{"formula": "Ag2CaCl4", "sg": "C2/m, no. 12", "xc": "DFT (r2SCAN)", "mean distance d_avg of the 4 nearest atoms from the Ag site [Å]": 2.640}
{"formula": "silver metavanadate", "sg": "Cm, no. 8", "xc": "DFT-PBEsol", "mean distance d_avg of the 4 nearest atoms from the Ag site [Å]": 2.265}
{"formula": "YAgS2", "sg": "P2/m, no. 10", "xc": "DFT (r2SCAN)", "mean distance d_avg of the 4 nearest atoms from the Ag site [Å]": 2.620}